Computed values

At the r²SCAN level, MgHgZn$_2$Te$_4$ [I-4] shows a theoretical E$_g$ of 1.31 eV.